Calculated properties

Sr in place of Hf paired with a vacancy of O at the 180° domain wall on (010) in polar orthorhombic (Pca21) HfO2, with the tetragonal pattern kept and the polar layers in register, charge 0, defect at (0, 0, 0) and (0.25, -0.25, -0.25) of the non-polar parent's cell, 3-fold O site, one defect per 53 Å² of wall by r²SCAN+rVV10 (remark: the defect changes its form as the wall passes) -> shortest bond distance around Sr in the more stable domain 2.30 Å, Bader charge of Sr in its preferred domain 1.58 e